Computed values

| Formula | Space group | Case | Method | Remark | Result |
|---|---|---|---|---|---|
| HfO2:Y,W (6.25 and 3.12 cat%, respectively) in the monoclinic P21/c phase | - | stress-free, one quasi-random Hf29Y2WO64 cell | r2SCAN+rVV10 | - | average Z*_Born(Y) 3.95 e; average Z*_Born(Hf) 5.16 e; average Z*_Born(W) 6.59 e; average Z*_Born(O) -2.56 e |
| TaB2 | P6/mmm | Hf on Ta's site | r²SCAN | not checked against measurements; the ideal crystal is unstable in this method | heat of solution of hafnium (references: bulk Hf and bulk Ta) -1.23 eV |
| wurtzite GaN | P63mc | B on Ga's site next to interstitial F, charge 0, spin 1/2, about Cs symmetry | HSE | - | total boron spin population 0.01 electrons; total fluorine spin population 0.06 electrons; total gallium spin population 0.01 electrons; total nitrogen spin population 0.92 electrons |
| (101)-oriented alpha-cristobalite SiO2 with 4.9 Q3 Si-OH surface sites per nm² | - | band of the Si-O stretch of OH bonded to Si (mixed with the bend of OH bonded to Si; motion of the slab's own bonds; the lower in wavenumber of 2 such; 2 modes per cell) at the reacting site before the step O-MoCl4* + BEt3 → O-MoEtCl3* + BEt2Cl (earlier: MoCl5 binds at O-H and loses Cl as HCl), 1.6 nm² cell | GGA-PBEsol | - | mean bond length ⟨r⟩ of the stretching bonds 1.637 angstrom |
| Pt(111) with adsorbed cyclo-CCCH2CHCCHCH2CH | - | - | rev-vdW-DF2 | - | nearest surface Pt distance from adsorbate C 2.00 angstrom; length of the longest C-C bond within the adsorbed species 1.53 angstrom |
| fluorite-type CoSi2 | - | substitutional Y on the Co site | r²SCAN | not checked against measurements | lowest principal elastic dipole moment (positive sign: defect expands the lattice) 22.8 eV; median of the three elastic dipole tensor eigenvalues (positive when the crystal tends to expand) 30.2 eV; maximum eigenvalue of the elastic dipole tensor P_ij (positive = expansive) 31.1 eV |
| Cl:Si0.5Ge0.5(100)-(2×1) with both atoms of every dimer singly Cl-terminated | - | Si atom (in C6H16NSi; bonded to 2 H and N, and to Cl of the surface) of reacted SiH3(NiPr2) (split into C6H16ClNSi (with Cl from the slab, with no bond to the surface) and H (on Ge)), coverage 0.82 per nm² | HSE06 ΔSCF on r2SCAN+rVV10 geometries | its lab check passed, but had no case like this; one random arrangement of the alloy; other products may be lower | Si 2p3/2 BE (vs. E_vac of the adsorbate-free surface, one-point calibration to experiment) 106.46 eV; Si 2p3/2 core-level shift with respect to the substrate line 1.03 eV |
| gaseous AsS | - | name: arsenic monosulfide | G0W0@ωB97X-D3(BJ)//ωB97X-D3(BJ) | not checked against measurements | binding energy of occupied level 7, counted from the highest, with levels of like energy grouped 16.9 eV; binding energy of occupied level 8, counted from the highest, with levels of like energy grouped 17.7 eV; binding energy of occupied level 9, counted from the highest, with levels of like energy grouped 23.0 eV |
| H-terminated diamond(111), with one H on each top C atom | - | ordered monolayer of the alkene C20H40 (C-H* + R-CH=CH2 → C-CH2CH2R*, R = octadecyl), 3.65 molecules per nm², 1 per cell | rev-vdW-DF2 | this kind of calculation missed its lab check; such changes were mostly too negative | work function shift relative to the uncoated surface, from the vacuum potential step in the absence of band bending -0.39 eV |
| CH3CH2OH* → CH2CH2OH* + H* on Ir(111) with 2.5 Me-amd per nm² | - | 1.61 nm² cell, Me-amd: N,N'-dimethylacetamidinate | rev-vdW-DF2 | this method missed its lab check on clean surfaces' barriers; it binds differently on the clean surface; the clean surface's cell may differ in width | change in apparent activation energy relative to the clean surface, both measured from the gas phase 0.40 eV |
| AlTi2C | P63/mmc, hexagonal | vacancy-mediated Zn diffusion, on Al's site, paired with a vacancy of Al | r²SCAN | not checked against measurements | solute–vacancy binding energy (positive = attractive) 0.07 eV |
| aqueous scission of the germanium–oxygen bond in Ge(SiH3)3-OH (a molecular model for SiGe) by HF in the presence of H3O⁺ | - | 3 further explicit waters, etchant at 1 mol/L, its parts already together, associative path | r2SCAN-D4/SMD//B3LYP-D4 | this method missed its lab check; the change with temperature is unreliable; rough, as its top isn't a saddle | log10(k_Eyring/s⁻¹) per bond at 80 °C with 1 mol/L pre-associated etchant 5.6 |
| antiparallel-stacked CdCl2 bilayer (interlayer sliding, AbC AcB → AbC BaC) | - | sites lettered from the bottom, anions in capitals | rev-vdW-DF2 | not checked against measurements; this method probably binds layers somewhat too strongly | interlayer binding energy E_b 11.85 meV/Å²; interlayer slip barrier 13.04 meV per unit cell; areal sliding energy barrier 1.026 meV/Å² |
| bare TiN(100) modified by 3:1 Cl-for-N replacement (2.8/nm²) | - | recoil ejection of Ti from the surface, kick along the outward normal to the Ti atom, which has 1 Ti-N and 4 Ti-Cl bonds to the surface and lies 0.48 Å below the highest atom, 0.71 nm² cell at 0 K, one trajectory after a recoil of 9.7 eV | r2SCAN molecular dynamics | - | maximum restoring force F_max on Ti 3.91 eV/Å; displacement of Ti along the outward surface normal at the maximum restoring force 2.05 angstrom; polar angle of the outgoing velocity as the Ti comes free 4 deg; in-plane kinetic energy of Ti on leaving the surface 0.00 eV; slab kinetic energy as the Ti atom clears the surface 0.81 eV; max. displacement in the slab as the Ti gets clear 0.32 angstrom |
| MoBr4 adsorbed on Mo(110) already carrying 10.7 NH adsorbates per square nanometre | - | 1.12 nm² cell | rev-vdW-DF2 | an adsorbed state may be short-lived | shortest adsorbate-surface Mo-Mo bond length 2.64 angstrom; nearest surface Mo distance from adsorbate Br 2.65 angstrom; longest Mo–Br bond in the adsorbed species 2.83 angstrom |
| fluorinated monoclinic HfO2(001), with 7.6 bridging F per nm², then modified (added HF: 0.9 per nm²) | - | recoil ejection of H from the surface, kick along the outward normal to the H atom, which has 1 H-O bond to the surface and lies 0.04 Å below the highest atom, 1.06 nm² cell at 0 K, one trajectory after a recoil of 5.681 eV | r2SCAN molecular dynamics | - | instantaneous E_k of H in the surface-normal direction at 1.79 fs 3.23 eV; instantaneous E_k of H in the surface-normal direction at 4.52 fs 1.04 eV; instantaneous E_k of H in the surface-normal direction at 9.25 fs 0.37 eV; instantaneous E_k of H in the surface-normal direction at 16.17 fs 0.23 eV |